compound & space group & case & functional & remark & result \\
\hline
Ga₃LaMg₄ & P4/mmm & - & PBEsol & - & density of states within about 0.2 eV of the Fermi level 0.372 states/eV per atom; shear modulus (Hill average) 35.80 GPa; Young's modulus (Hill average) 87.81 GPa; elastic constant C11 92.90 GPa; elastic constant C12 36.79 GPa; elastic constant C13 30.60 GPa \\
Ba3Hg2Cd2As4 & P-3m1 & - & PBEsol & - & density 7.209 g/cm³; mean distance to the nearest neighbour 2.891 Å; lattice constant a 4.597 Å; lattice constant c 16.84 Å; mean distance from the Hg site to its 3 nearest neighbours 2.704 Å \\
Rh₉Sb₂Ti & P-3m1 & cell parameters taken from TiV₂Rh₉ & r²SCAN & - & density of states within about 0.4 eV of the Fermi level 0.588 states/eV per atom \\
Ca₂SSe₂Zn & Cmc2₁ & - & r²SCAN & doubtful & mean electron mass 0.87 m_e \\